DFT results

We ran r²SCAN+rVV10 on the reaction B-N + H2O → B-OH + H-N of one molecule with one B-N bond in a-SiBCN (8 at.% H, Si28B24N54C8H10 supercell) (at one 1.44 Å bond picked for a low product, with the attacked B bonded to 2 N and 1 C, and the leaving N to 1 H and 2 B at angles of 104° and 114° to the bond, at the transition state) (remark: the glass is a bond-switching model) and found that its attacked-B Bader charge is 2.16 e, its Bader charge on the leaving N atom is -1.86 e, its Bader effective charge of the O atom originating from the molecule is -1.36 e and its q_Bader(transferred H) is 0.58 e.